diamond cubic silicon, defect pair of a substitutional Al dopant and a substitutional C dopant, charge -1, C3v symmetry, local vibrational mode: the highest of 2, 2-fold degenerate | PBEsol at r²SCAN's lattice | harmonic vibrational frequency (64-site supercell, single k-point): 633 cm-1
α-quartz SiO2(10-10) with 7.6 vicinal silanols per nm², band of the Si-O stretch of OH bonded to Si (mixed with the motion of the slab's own bonds; the lower in wavenumber of 2 such; 5 modes per cell), lateral cell size 1.3 nm² | rev-vdW-DF2 (remark: such values missed their lab check in r2SCAN+rVV10) | intensity-weighted band centre (harmonic): 869 cm-1